crystal; symmetry; case; method; remark; result
Cd4S2SeTe; C2/m; -; GGA-PBEsol; -; density of states within about 0.2 eV of the Fermi level 0.176 states/eV per atom
CN2Nb2V; I4/mmm; in the unit cell of TiNb2CN2; r²SCAN-L; -; density of states within about 0.2 eV of the Fermi level 0.555 states/eV per atom
Au2NiZn; Fm-3m; -; WC; -; "density of states within about 0.2 eV of the Fermi level 0.463 states/eV per atom; mean Fermi velocity 7.583 10⁵ m/s"
CuNi; Pm-3m; -; WC; -; "density of states within about 0.2 eV of the Fermi level 1.716 states/eV per atom; mean Fermi velocity 1.812 10⁵ m/s; spin polarisation near the Fermi level -35.16 %; largest spin moment on one atom 0.140 μB"
Ni6SnTa; P4/mmm; -; rev-vdW-DF2; -; density of states within about 0.2 eV of the Fermi level 0.599 states/eV per atom
In4N5Ti; I-4m2; -; vdW-DF; -; density of states within about 0.2 eV of the Fermi level 0.349 states/eV per atom
AgGe2PdY; I-4m2; -; r²SCAN+SOC; -; density of states within about 0.2 eV of the Fermi level 0.310 states/eV per atom
CaGe; Cmcm; biaxial ε∥ = +1.5%, (001) plane; HSE; -; "density of states within about 0.2 eV of the Fermi level 0.319 states/eV per atom; energy relative to the unstrained cell 3.826 meV/atom; mean in-plane stress, positive in tension 1.460 GPa"
Au4CuSi; Cmmm; in the unit cell of Au4CuGa; GGA-PBEsol; -; "density of states within about 0.2 eV of the Fermi level 0.321 states/eV per atom; Drude plasma energy (mean over directions) 6.980 eV; resistivity times mean free path, ρλ (mean over directions) 9.931 10⁻¹⁶ Ω m²"
AgNiTe; F-43m; in the unit cell of NiCuTe; GGA-PBEsol; -; "density of states within about 0.2 eV of the Fermi level 0.459 states/eV per atom; mean Fermi velocity 6.765 10⁵ m/s; largest spin moment on one atom 0.000 μB; Drude plasma energy (mean over directions) 5.958 eV; resistivity times mean free path, ρλ (mean over directions) 9.807 10⁻¹⁶ Ω m²"
Cu5Si; R32; -; GGA-PBEsol; -; density of states within about 0.2 eV of the Fermi level 0.282 states/eV per atom
HfNi2Si2; I4/mmm; -; MS0; -; density of states within about 0.2 eV of the Fermi level 0.483 states/eV per atom
BV; I41/amd; -; GGA-PBEsol; -; "density of states within about 0.2 eV of the Fermi level 0.335 states/eV per atom; energy relative to the Cmcm structure 9.59 meV/atom"
As2HfTi2Zr; I4mm; external pressure of 5 GPa; rMS-RPBEl; -; density of states within about 0.2 eV of the Fermi level 0.473 states/eV per atom
Ga2Ge2Lu; I4/mmm; in the unit cell of LaGa2Ge2; optB88-vdW; -; density of states within about 0.2 eV of the Fermi level 0.412 states/eV per atom
MoP4TaW2; Amm2; -; r²SCAN+SOC; -; density of states within about 0.2 eV of the Fermi level 0.351 states/eV per atom
AuSe2; P63/mmc; -; r²SCAN+SOC; -; density of states within about 0.2 eV of the Fermi level 0.559 states/eV per atom
SSc4; R-3m; external pressure of 2 GPa; LDA (VWN); -; density of states within about 0.2 eV of the Fermi level 1.377 states/eV per atom
AlGaLaPd; R3m; -; optB88-vdW; -; "density of states within about 0.2 eV of the Fermi level 0.618 states/eV per atom; mean Fermi velocity 4.013 10⁵ m/s"
Hf2O; P-3m1; in the unit cell of Ti2O; PBEsol+SOC; -; "density of states within about 0.2 eV of the Fermi level 0.226 states/eV per atom; mean Fermi velocity 6.155 10⁵ m/s"
InIrMn2; F-43m; -; optB88-vdW; not the ground state; "density of states within about 0.2 eV of the Fermi level 0.926 states/eV per atom; mean Fermi velocity 2.408 10⁵ m/s; spin polarisation near the Fermi level -48.91 %; largest spin moment on one atom 3.642 μB"
PbSbTe3; P21/m; -; SCAN; -; density of states within about 0.2 eV of the Fermi level 0.537 states/eV per atom
CuRu2W; Fm-3m; -; r²SCAN+SOC; -; "density of states within about 0.2 eV of the Fermi level 1.069 states/eV per atom; mean Fermi velocity 3.000 10⁵ m/s"
AuW; Cmme; in the unit cell of NbAu; HSE; -; "density of states within about 0.2 eV of the Fermi level 0.489 states/eV per atom; mean Fermi velocity 6.496 10⁵ m/s"